Computed values

KYbBr3 (space group Pm-3m), (111) plane strained biaxially by -0.75% / HSE06+BSE / refractive index n at 589 nm with electron-hole interaction 1.883
Cr3Te2Se2 (space group C2/m), spin-polarized, FM / PBEsol / D(E) averaged from about 0.4 eV below to about 0.4 eV above E_F 0.486 states/eV per atom / spin polarization near the Fermi level 29.47 % / maximum site-projected spin moment 3.126 μ_B
HfZrTaO6 (space group I4mm) / optB88-vdW / D(E) averaged from about 0.2 eV below to about 0.2 eV above E_F 0.548 states/eV per atom
HoNi3B2 (space group P6/mmm) / PBEsol (remark: not the ground state) / spin polarization near the Fermi level -61.05 % / maximum site-projected spin moment 3.686 μ_B
C6H2Br2N2O (space group P212121) / r2SCAN+D3(BJ)-ATM / hole effective mass (harmonic mean over directions) 5.164 m₀
V2WGe2 (space group P4/mbm) / PET-OMat-S (machine-learned potential) / elastic constant C44 95.44 GPa / isotropic Poisson ratio (VRH) 0.350 / longitudinal wave velocity of the polycrystalline aggregate 5.167 km/s / transverse acoustic velocity v_T in polycrystalline form 2.482 km/s / Debye temperature from elastic constants 340.2 K
BeHg3TeS3 (space group Amm2) / PBEsol+D3(BJ) (remark: doubtful: it includes the strain energy of another functional's geometry) / formation energy -0.3 eV per atom
KNp2Te6 (space group Immm) / SevenNet-l3i5 (machine-learned potential) / incompressibility 27 GPa